First-principles data

At the PBEsol ΔSCF on r2SCAN+rVV10 geometries level, a C atom (in a molecule with no bond to the surface; bonded to 2 H, N and C) of intact adsorbed (3-aminopropyl)triethoxysilane on SiO<sub>2</sub>(101) (α-cristobalite, OSiMe3: 2.4 nm⁻², OH: 2.4 nm⁻²) (adsorption density 0.61 nm⁻²) (remark: its lab check passed, but had no case like this; one of several forms of this termination) shows a core-level C 1s binding energy (from the vacuum level of the adsorbate-free surface, calibrated to one measured line) of 290.41 eV.